adsorbate-free monoclinic ZrO2(-111) surface, ordered monolayer of the carboxylic acid C7HF5O2 (R-COOH → RCOO* + H*, R = pentafluorophenyl, H* on a surface anion), 3.38 molecules per square nanometre, with 3 in the computational cell / optB88-vdW on rev-vdW-DF2 geometries (remark: this kind of calculation missed its lab check; such changes were mostly too negative) / coating-induced vacuum level shift without band bending -0.11 eV
clean rutile TiO2 (110) surface, ordered monolayer of the thiol C6H6S (R-SH → RS* + H*, R = phenyl, H* on a surface anion), 5.23 molecules per square nanometre, with 2 in the computational cell / optB88-vdW on rev-vdW-DF2 geometries (remark: this kind of calculation missed its lab check; sensitive to the slab's thickness; such changes were mostly too negative; not every molecule is bonded to the surface; protons moved, so the layer isn't quite the equation's product) / coating-induced vacuum level shift without band bending -0.63 eV